{"formula": "Br5ClK2V2", "sg": "Amm2", "xc": "DFT-r2SCAN", "remark": "not the ground state; doubtful", "harmonic average of the effective mass of holes over crystal directions [mₑ]": 2.852}